crystal & symmetry & method & result & measured \\
\hline
Ni$_2$MnS$_3$ & No. 167 & r2SCAN & computed minimum direct band gap 0.90 eV & - \\
Rb2SnCl2F2 & Pnma & r2SCAN+rVV10 & computed minimum direct band gap 3.89 eV & - \\
Fe$_3$Al$_7$N$_{10}$ & No. 160 & r2SCAN & computed minimum direct band gap 0.84 eV & - \\
ZnGaAlS$_4$ & No. 82 & HSE06 & computed minimum direct band gap 4.08 eV & - \\
BaLa$_2$O$_4$ & No. 227 & HSE06 & computed minimum direct band gap 4.86 eV; density 5.56 g/cm^3; energy relative to competing phases -2 meV atom⁻¹ & - \\
Sn$_{17}$Te$_7$S$_{24}$Cl$_{20}$ & No. 1 & HSE06 & computed minimum direct band gap 0.21 eV & - \\
HgO & P41 & HSE06 & computed minimum direct band gap 2.94 eV & - \\
β-SnS & No. 63 & rev-vdW-DF2 & computed minimum direct band gap 0.63 eV & SnS (α, orthorhombic): smallest direct gap 1.3 eV \\
Cs$_2$LuGaO$_4$ & No. 36 & r2SCANh & computed minimum direct band gap 4.47 eV; density 5.51 g/cm^3 & - \\
MgBeTe$_2$ & No. 122 & HSE06 & computed minimum direct band gap 2.86 eV; computed band gap in the presence of spin-orbit coupling 2.58 eV; density 4.35 g/cm^3; energy relative to competing phases 39 meV atom⁻¹ & - \\
Li3Lu3Te2O12 & Ia-3d & HSE06 & computed minimum direct band gap 5.24 eV & - \\
wurtzite BeO & P63mc & HSE06 & computed minimum direct band gap 9.58 eV & band gap 10.5 eV (wurtzite, approximate value) \\